First-principles data

tetragonal La2Mn3AuSi4 [P-4m2, tetragonal]
functional: DFT-PBEsol
density of states within about 0.2 eV of the Fermi energy: 0.681 states/eV per atom
spin polarization near the Fermi level: -18.90 %
maximum spin magnetic moment on a single atom: 2.947 μB

trigonal HgCd2S2Se [P3m1, trigonal]
functional: Stillinger-Weber (force field)
volume: 25.8 Å^3/atom

In3SbS3 [R3c]
functional: PET-OMAD-S (machine-learned potential)
elastic stiffness coefficient c44: 16.72 GPa
Poisson's ratio (Voigt–Reuss–Hill average): 0.305
vL (polycrystal): 3.643 km/s
transverse elastic wave velocity in the polycrystal: 1.930 km/s
Debye characteristic temperature from elastic data: 221.0 K

cubic MnPt3 [Pm-3m, cubic], same cell size and shape as MnNi3
functional: DFT-PBEsol
density of states within about 0.2 eV of the Fermi energy: 0.884 states/eV per atom
spin polarization near the Fermi level: 34.07 %
maximum spin magnetic moment on a single atom: 2.837 μB
experimental value: unstrained MnPt3 (Cu3Au type, Pm-3m): ordered moment 3.64 μB (for Mn, ordered state)

hexagonal ZrWS4 [P-6m2, hexagonal], biaxial ε∥ = -2%, (0001) plane
functional: DFT-PBEsol
remark: doubtful: the average over energy may be far from the value at the Fermi level itself, and can even change the other way
density of states within about 0.2 eV of the Fermi energy: 0.160 states/eV per atom

orthorhombic TiW2 [Fmmm, orthorhombic]
functional: CHGNet 0.3.0 (machine-learned potential)
bulk modulus: 264 GPa

monoclinic ordered Sn0.5Si0.5S2 [C2, monoclinic]
functional: DFT-PBEsol
calculated energy band gap: 1.60 eV

tetragonal FePdNi6 [P4/mmm, tetragonal]
functional: DFT-PBEsol
enthalpy of formation: -0.02 eV atom⁻¹

monoclinic ordered CuGa0.5Al0.5O2 [P2/m, monoclinic], under 7.5 GPa
functional: MACE-MPA-0+D3(BJ) (machine-learned potential)
volume: 10.2 Å^3/atom

trigonal Sn6O [P-31c, trigonal]
functional: DFT (LDA)
density of states within about 0.4 eV of the Fermi energy: 0.482 states/eV per atom

tetragonal RhHgPb4 [I422, tetragonal]
functional: DFT-PBEsol
density of states within about 0.2 eV of the Fermi energy: 0.581 states/eV per atom

cubic ThPtSn [F-43m, cubic]
functional: DFT-PBEsol
enthalpy of formation: -1.06 eV atom⁻¹